First-principles data

Task: estimate the HSE06 ΔSCF on r²SCAN+rVV10 geometries result for a surface Al atom (bonded to 5 O; 3.2 Å below the surface's top heavy atom; one of 3 alike) of a-Al2O3 functionalized with OH at 7.2 groups/nm² (remark: one small patch, and a learned potential made the glass; the surface is metastable, as it has a lower form).
Answer: ΔEB(Al 2p3/2) relative to the substrate line 0.65 eV

Task: estimate the r²SCAN ΔSCF on r²SCAN+rVV10 geometries result for a surface Al atom (bonded to 6 Ru and 2 Al, and to O of the adsorbate; 0.1 Å above the adsorbate-free surface's top heavy atom) beside intact adsorbed Ti(OMe)4 on bare RuAl(110) (coverage 1.00 per nm²) (remark: its lab check passed, but had no case like this).
Answer: ΔEB(Al 2p3/2) relative to the substrate line 0.63 eV, initial-state contribution to the substrate-referenced aluminum 2p3/2 binding-energy shift 0.66 eV and final-state component of the Al 2p3/2 CLS (referenced to the substrate line) -0.03 eV

Q: What does HSE06 ΔSCF on r²SCAN+rVV10 geometries give for an Al atom (bonded to 2 C, and to O of the surface) of intact adsorbed AlMe3 on dried amorphous SiO2, with strained, exposed Si and 1.4 free OH per nm² (coverage 0.69 per nm²) (remark: not checked against measurements; one small patch, and a learned potential made the glass; the surface is metastable, as it has a lower form; partly dissociated, with a bond stretched by over 18%; at best metastable, as a reacted form is lower)?
A: The ΔBE(Al 2p3/2) vs. Al bonded to 3 C in AlMe3(g) is 0.94 eV.

Q: What does PBEsol ΔSCF on r²SCAN+rVV10 geometries give for a surface Al atom (bonded to 4 N, and to Mg of the adsorbate; 0.9 Å below the adsorbate-free surface's top heavy atom) beside intact adsorbed MgCp2 on bare AlN(10-10) (coverage 1.08 per nm²) (remark: its lab check passed, but had no case like this; partly dissociated, with a bond stretched by over 18%)?
A: The ΔEB(Al 2p3/2) relative to the substrate line is -0.09 eV.

Task: estimate the PBEsol ΔSCF on r²SCAN+rVV10 geometries result for a surface Al atom (bonded to 6 Ni and 2 Al, and to N of the adsorbate; 0.2 Å above the adsorbate-free surface's top heavy atom) beside intact adsorbed NH3 on clean NiAl(110) surface (adsorbed at an areal density of 1.08/nm²) (remark: its lab check passed, but had no case like this).
Answer: ΔEB(Al 2p3/2) relative to the substrate line 0.37 eV